| Compound | Space group | Theory | Interband ε_2 at 0.5 eV | Interband ε_2 at 0.75 eV | Interband ε_2 at 1 eV | Interband ε_2 at 1.25 eV | Interband ε_2 at 1.5 eV | Interband ε_2 at 2 eV |
|---|---|---|---|---|---|---|---|---|
| LiScAgIn | F4̄3m | r2SCAN | 0.51 | 20 | 22 | 19 | 22 | 19 |